{"formula": "amorphous oxide of Ga and Zn in the atomic ratio 1:1", "case": "Ga atom (neighbours O at 1.82, 1.86 and 1.88 Å; H at 1.57 Å; nearest metal Zn at 3.04 Å; 1.57 Å from the defect) at interstitial H (charge -1; as H on metal; nearest metals Ga at 1.6 Å, Ga at 2.2 Å, Ga at 3.0 Å, Zn at 3.1 Å and Zn at 3.3 Å)", "xc": "r²SCAN ΔSCF", "remark": "not checked against measurements; a learned potential made the glass; usually not the lowest form at this charge; without the cell's charged background, about 0.2 eV higher per unit of positive charge", "Ga 2p core-level shift (CLS) from the mean Ga binding energy in the pristine film [eV]": -0.22}
{"formula": "Al4Ca", "sg": "I4/mmm", "case": "randomly placed Ca vacancies, 6.0 per 100 lattice sites, or 30% of the Ca sites", "xc": "r²SCAN on PBEsol geometries", "remark": "a cell changed shape, which a film might not allow", "approximate relative contribution of calcium to the PDOS at E_F [%]": 21, "approximate relative contribution of aluminum to the PDOS at E_F [%]": 79}
{"formula": "dissociative attachment of a free electron to SbHCl (gas phase, products SbCl⁻ and H)", "xc": "r²SCAN-D4//ωB97X-D3(BJ)", "remark": "not checked against measurements", "minimum energy thermochemically required for the reaction at 0 K [eV]": 1.03}
{"formula": "β-trisilicon tetranitride", "sg": "P6₃/m", "case": "defect pair of an Al-on-Si substitution and Si on the N site, charge +4, Cs symmetry, local vibrational mode: the 3rd highest of 3, mostly of atoms other than the defect's Al, in a phonon gap", "xc": "r²SCAN", "remark": "its lab check passed, but had no case like this; may lie within the host's longitudinal optical band", "harm. freq. [1/cm]": 777}
{"formula": "gas-phase electron-impact dissociative ionization e + GeH₂(NH₂)₂ → GeH₂(NH₂)⁺ + NH₂ + 2e", "xc": "CCSD(T)//ωB97X-D3(BJ)", "remark": "not checked against measurements", "minimum energy thermochemically required for the reaction at 0 K [eV]": 10.45}
{"formula": "NH₃ + F → NH₂ + HF reaction with all species adsorbed on Rh(211)", "xc": "RPBE//rev-vdW-DF2", "remark": "a lower minimum lies just before the saddle", "activation energy relative to the separately adsorbed reactants [eV]": 0.66}
{"formula": "Rh₂Si (rhodium silicide)", "sg": "Pnma", "xc": "RPBE + Boltzmann transport", "remark": "the same calculation in r2SCAN missed its lab check; the mean free path is too short for Boltzmann transport to be reliable", "electron mean free path in the a direction at 295 K, as the ρλ product over the electron-phonon resistivity [nm]": 2.37, "phonon-limited electron mean free path at 295 K along the b axis, calculated as ρλ divided by the phonon-limited resistivity [nm]": 2.31, "λ_c at 295 K, electron mean free path from (ρλ)_c/ρ_ph,c [nm]": 2.49, "electron mean free path along [100], weighted by contribution to the current, at 295 K [nm]": 2.88, "current-weighted electron MFP along b at 295 K [nm]": 2.89, "current-weighted average electronic mean free path in the c direction at 295 K [nm]": 2.95}
{"formula": "Mo(110)-supported Sn6 cluster", "case": "unreacted with the surface", "xc": "r²SCAN+rVV10", "remark": "this method missed its lab check; a larger cell may hold a lower, longer shape", "energy of the heaped or upright form less the flat-lying form [eV]": 1.22}
{"formula": "unsupported 6-cation-layer HfO₂ (100) slab cleaved from the antipolar Pbca phase", "case": "-1.5% biaxially strained bare slab, indexed to a 10.0 × 5.2 × 5.0 Å cell", "xc": "r²SCAN+rVV10", "remark": "not checked against measurements", "eff. coordination no., cation layer 1 from the higher-vacuum-level side": 5.1, "eff. coordination no., cation layer 2 from the higher-vacuum-level side": 6.0, "eff. coordination no., cation layer 3 from the higher-vacuum-level side": 6.9, "eff. coordination no., cation layer 4 from the higher-vacuum-level side": 6.9, "eff. coordination no., cation layer 5 from the higher-vacuum-level side": 6.9, "eff. coordination no., cation layer 6 from the higher-vacuum-level side": 5.5}
{"formula": "reaction TiCpCl3(g) + 4 Al(CH3)3(g) + 13/2 H2(g) → Al3Ti(s) + AlCl3(g) + CpH(g) + 12 CH4(g)", "xc": "ωB97M-V with measured sublimation enthalpies and rev-vdW-DF2's formation energy of the solid", "remark": "this method missed its lab check", "enthalpy of reaction at 298 K [eV]": -7.41}
{"formula": "Ru (ruthenium metal)", "sg": "Fm3̄m", "case": "Ca_Ru at the (111) intrinsic stacking fault", "xc": "PBEsol on rescaled r²SCAN geometries (VASP)", "remark": "not checked against measurements; the reference site may not be converged", "segregation energy at the site closest to the fault plane (negative = bound) [eV]": 0.757, "minimum segregation energy among sites near the fault, negative if attractive [eV]": -0.140}
{"formula": "the gas-phase silylation Al(CH3)2Cl + SiH2Cl2 → Al(SiHCl2)(CH3)2 + HCl", "xc": "CCSD(T)//ωB97X-D3(BJ)", "remark": "not checked against measurements", "activation enthalpy at 298 K relative to the separated reactants on the singlet surface [kJ mol⁻¹]": 173.5}
{"formula": "gas-phase dissociative ionization e⁻ + Rh(acac) → Rh + acac⁺ (rearranged) + 2 e⁻", "case": "acac: acetylacetonato", "xc": "B2GP-PLYP-D3(BJ)//ωB97X-D3(BJ)", "remark": "not checked against measurements; a ground state's spin is unsure; an atom's spin-orbit lowering may be too small", "minimum energy thermochemically required for the reaction at 0 K [eV]": 11.64}
{"formula": "4H-carborundum", "case": "defect pair of an O-on-C substitution and a P-on-Si substitution, 4H polytype, charge +2, spin 1/2, on the hexagonal site of C and the quasi-cubic site of Si, about Cs symmetry, nucleus: Si with 4 C at 1.86 to 1.91 Å, 2.9 Å from the atom with the most spin, mean of 2 alike", "xc": "r²SCAN on HSE06 geometries", "Voronoi atomic spin population ρ [electrons]": 0.028}
{"formula": "c-elemental silicon", "case": "defect pair of a B substitutional and an In substitutional, overall spin moment 0 μB when the defect charge is 0, 1 μB when it is -1", "xc": "HSE06", "remark": "the spin is unsure; from an extrapolated curve; such barriers missed their lab check, and real ones can be far lower", "classical barrier to hole trapping by the defect in charge state -1, from configuration-coordinate curves [eV]": 0.08}
{"formula": "ZrNi₂Si₂ (zirconium nickel silicide)", "sg": "I4/mmm", "xc": "RPBE", "remark": "not checked against measurements", "electron-phonon coupling constant λ": 0.287, "transport electron-phonon coupling constant λ_tr along a": 0.311, "transport electron-phonon coupling strength λ_tr for current along c": 0.322, "Allen-Dynes logarithmic average phonon frequency [meV]": 20.3}
{"formula": "intermediate of the gas-phase ligand exchange TaF5 + Al(N(CH3)2)3 → Ta(N(CH3)2)F4 + Al(N(CH3)2)2F", "case": "2S+1 = 1, both reactant-side and product-side bonds present", "xc": "ωB97X-D3(BJ)", "d(Ta–F) for the bond broken by the reaction [Å]": 2.08, "MBO(Ta–F) for the bond broken during the reaction": 0.50, "d(Al–N) for the bond broken by the reaction [Å]": 1.97, "MBO(Al–N) for the bond broken during the reaction": 0.56, "Ta–N separation for the bond created by the reaction [Å]": 2.17, "Mayer bond order of the Ta–N bond formed in the reaction": 0.71}
{"formula": "the gas-phase dissociative ionization e⁻ + GeMe3(OH) → GeMe2(OH) + CH3⁺ + 2 e⁻", "xc": "B2GP-PLYP-D3(BJ)//ωB97X-D3(BJ)", "remark": "not checked against measurements", "minimum energy thermochemically required for the reaction at 0 K [eV]": 13.14}
{"formula": "wurtzite gallium(III) nitride", "case": "vacancy on the N sublattice, most stable geometry for each charge state", "xc": "DD-r²SCAN", "remark": "not checked against measurements", "lowest eigenvalue of the elastic dipole tensor in charge state 0 (positive for lattice expansion) [eV]": -6.6, "intermediate eigenvalue of the elastic dipole tensor in charge state 0 (positive for lattice expansion) [eV]": -4.3, "elastic dipole tensor, max. principal value (q = 0, > 0 for expansion) [eV]": 4.3}
{"formula": "InSb", "sg": "F-43m", "case": "coherent twin boundary on (111), a rotation twin", "xc": "r²SCAN", "expansion normal to the fault plane [Å]": 0.007, "change in electron potential energy across the fault in the direction of the cation face [eV]": 0.000}
{"formula": "[Ti(CH₃O₃S)(OH)₃(H₂O)₂]⁰(aq)", "case": "octahedral, singlet, ligand bound by 1 sulfuryl O; ligand, in any protonation state: methanesulfonate", "xc": "B3LYP-D4/C-PCM with 12 explicit outer waters", "mean bond length from Ti to the ligand's sulfuryl O [Å]": 2.123, "average titanium–hydroxide bond distance [Å]": 1.831, "average titanium–water bond length [Å]": 2.220, "count of donated hydrogen bonds to outer-sphere water": 6, "H-bond count with outer waters (solute as acceptor)": 6}
{"formula": "loss of one N atom from adsorbed CH₃N to the surface, forming CH₃* and N*, on Si-terminated Mo₃Si(110)", "xc": "rev-vdW-DF2", "d(C–N) at the transition state for the bond being cleaved [Å]": 2.02, "abs(ν_imag) at the TS, rigid slab [1/cm]": 604, "net atomic Bader charges summed over the adsorbate in the transition state [e]": -1.42, "ZPE difference between transition state and initial state [eV]": -0.12}
{"formula": "B-tantalum(V) oxide", "case": "Ag-on-Ta substitution", "xc": "r²SCAN with HSE06 band edges", "remark": "such peaks were too low in GaN", "peak photon energy emitted if electron capture by the -2 charge state is radiative [eV]": 1.58}
{"formula": "the reaction Ti(NH2)I3* + H* → Ti(NH2)I2* + HI* on N/Ti-terminated TiN(100)", "xc": "optB88-vdW//rev-vdW-DF2", "remark": "this method puts whole depositions too far uphill", "reaction energy with each species adsorbed separately [eV]": 2.00}